DFT results

Calculations on the reaction O-H* + Hf(MeCp)2Me2 → O-Hf(MeCp)2Me* + CH4 (Hf(MeCp)2Me2 = dimethylbis(methylcyclopentadienyl)hafnium) at a full inhibitor layer of (dimethylamino)trimethylsilane (bound by SiMe3(NMe2) + H* → SiC3H9* + C2H7N; 2.5 per nm²), less one molecule per cell, on OH-terminated amorphous HfO2 (6.7 OH nm⁻²) (slab cell with a surface area of 1.19 nm²) with rev-vdW-DF2//r2SCAN+rVV10 (remark: not checked against measurements; one patch of a glass that a learned potential made) yield a transition-state energy relative to the separated reactants of 0.60 eV, a barrier height measured from the adsorbed state of 1.49 eV and a ΔE_TS, inhibited minus uninhibited surface, each at its best site of 0.88 eV.

Calculations on the reaction [C2H3O2]* + MoO2(acac)2 → acac* + [C2H3O2]MoO2(acac) (MoO2(acac)2 = bis(acetylacetonato)dioxomolybdenum) at a full inhibitor layer of acetic acid (bound by AcOH + NH2* → C2H3O2* + NH3; 4.3 per nm²), less one molecule per cell, on amorphous Si3N4, surface groups: 4.3 NH2/nm² + 4.3 NH/nm² (slab cell with a surface area of 1.16 nm²) with r2SCAN+rVV10 (remark: not checked against measurements; a higher saddle may lie on the way; a structure isn't fully relaxed; from a constrained structure, not a true saddle; its edge-sharing tetrahedra may be unusually reactive; one patch of a glass that a learned potential made; the slab has a lower form) yield a transition-state energy relative to the separated reactants of 2.34 eV.

With optB88-vdW//r2SCAN+rVV10, we obtain for the reaction Mo(NMe2)4 → Mo(NMe2)3* + NMe2* (Mo(NMe2)4 = tetrakis(dimethylamido)molybdenum) at a full inhibitor layer of aniline (bound by aniline → C6H6N* + ½ H2; 2.0 per nm²) on clean W(110) surface (slab cell with a surface area of 1.48 nm²) (remark: not checked against measurements; its electronic state is in doubt) a transition-state energy relative to the separated reactants of 1.10 eV, a barrier height measured from the adsorbed state of 2.17 eV and a ΔE_TS, inhibited minus uninhibited surface, each at its best site of 5.26 eV.

Calculations on the reaction O-H* + MoO2Cl2 → O-MoO2Cl* + HCl at a full inhibitor layer of trimethoxy(propyl)silane (bound by Si(nPr)(OMe)3 + H* → SiC5H13O2* + CH4O; 2.8 per nm²) on OH-terminated amorphous SiO2 (4.1 OH nm⁻²) (slab cell with a surface area of 1.45 nm²) with optB88-vdW//r2SCAN+rVV10 (remark: not checked against measurements; one patch of a glass that a learned potential made; the slab has a lower form) yield a transition-state energy relative to the separated reactants of 0.95 eV, a barrier height measured from the adsorbed state of 1.46 eV, a reaction energy to the adsorbed products, relative to the separated reactants of 0.90 eV and an E(separated products) − E(separated reactants) of 0.59 eV.

With rev-vdW-DF2//r2SCAN+rVV10, we obtain for the reaction Hf(MeCp)2Me(OMe) → C14H19HfO* + H* (by C-H scission; Hf(MeCp)2Me(OMe) = methoxo(methyl)bis(methylcyclopentadienyl)hafnium) at a full inhibitor layer of acetic acid (bound by AcOH → C2H3O2* + ½ H2; 7.6 per nm²) on clean Ru(0001) surface (slab cell with a surface area of 1.57 nm²) (remark: not checked against measurements; from a constrained structure, not a true saddle; the inhibitors move aside, over an unknown barrier) a transition-state energy relative to the separated reactants of 4.07 eV, a barrier height measured from the adsorbed state of 4.56 eV and a ΔE_TS, inhibited minus uninhibited surface, each at its best site of 5.80 eV.

Calculations on the reaction MoCl5 → MoCl4* + Cl* at a full inhibitor layer of acetic acid (bound by AcOH + OH* → C2H3O2* + H2O; 3.8 per nm²), less one molecule per cell, on disordered RuO2 layer on Ru(0001), with 3.8 OH per nm² (a model of ruthenium's native oxide) (1.57 nm² cell) with rev-vdW-DF2//r2SCAN+rVV10 (remark: not checked against measurements; its electronic state is in doubt; one patch of a glass that a learned potential made; the reference layer relaxed to a lower form) yield a transition-state energy relative to the separated reactants of -1.24 eV, a barrier height measured from the adsorbed state of 0.37 eV, a ΔE_TS, inhibited minus uninhibited surface, each at its best site of 0.51 eV and a reaction energy to the adsorbed products, relative to the separated reactants of -1.56 eV.

With optB88-vdW//r2SCAN+rVV10, we obtain for the reaction Ru(EtCp)2 → C14H17Ru* + H* (by C-H scission; Ru(EtCp)2 = bis(ethylcyclopentadienyl)ruthenium) at a full inhibitor layer of HCOOH (bound by HCOOH → CHO2* + ½ H2; 6.7 per nm²) on clean Cu(111) surface (slab cell with a surface area of 1.48 nm²) (remark: not checked against measurements; an unconfirmed saddle; the inhibitors move aside, over an unknown barrier) a transition-state energy relative to the separated reactants of 1.69 eV, a barrier height measured from the adsorbed state of 2.84 eV and a ΔE_TS, inhibited minus uninhibited surface, each at its best site of 1.52 eV.

Calculations on the reaction OH* + benzotriazole → C6H4N3* + H2O on OH-terminated amorphous Al2O3 (7.2 OH nm⁻²) (slab cell with a surface area of 1.11 nm²) with ωB97M-V//r2SCAN+rVV10 (remark: r2SCAN+rVV10 missed its lab check on barriers; a higher saddle may lie on the way; one patch of a glass that a learned potential made; other bonds change too; the slab has a lower form) yield a transition-state energy relative to the separated reactants of -0.95 eV.